Simulation summary

## TiO2-II (Pbcn), +0.5% biaxial strain in the (010) plane
DFT-PBEsol results
maximum distance from Ti to its first-shell neighbors: 2.082 Å
relative change in the (010) interplanar spacing: -0.508 %

## β-gallium selenide, under +1.12% shear between [11̄00] and [0001]
PBE+D3(BJ) results
me*: 0.11 m0
experiment: unstrained GaSe (hexagonal, P63/mmc): electron mass = 0.5 m_e (in the basal plane)

## trigonal ReTiSe₃Te (P3m1, No. 156), at a pressure of 6 GPa
DFT-PBEsol results
average DOS within approximately ±0.2 eV of the Fermi level: 0.766 states/eV per atom

## SrCd2Si2 (P-3m1)
DFT-r2SCAN results
ΔHf: -0.03 eV per atom

## rhombohedral cobalt manganese oxide (CoMnO₃) (R3̄, No. 148), [0001] axis strained uniaxially by -3%
DFT-PBEsol results
average DOS within approximately ±0.2 eV of the Fermi level: 0.609 states/eV per atom
maximum spin magnetic moment on a single atom: 2.534 Bohr magnetons
energy relative to the unstrained structure: 5.638 meV atom⁻¹
applied uniaxial stress (σ > 0 for tension): -6.125 GPa

## tetragonal SnPbSeTe (P4/mmm, No. 123), +2% uniaxial deformation along [110], cell otherwise fixed
DFT-r2SCAN results
calculated band gap: 0.00 eV

## tetragonal TiMg intermetallic (P4/mmm, No. 123)
DFT-PBE results
average volume per atom: 19.5 Å^3/atom

## Cd3HgTe4 (P3m1), -0.5% biaxial strain in the (0001) plane
Stillinger-Weber (force field) results
energy relative to the unstrained structure: 0.414 meV atom⁻¹
direction-averaged in-plane stress σip (positive for tension): -0.395 GPa